1. FeCoB2 [Pmn21, #31], +1.5% biaxial strain parallel to (010), zero out-of-plane strain: GGA-PBEsol magnetization M 0.26 μB per atom
2. TaVSe5 [I4mm, #107]: GGA-PBEsol magnetization M 0.01 μB per atom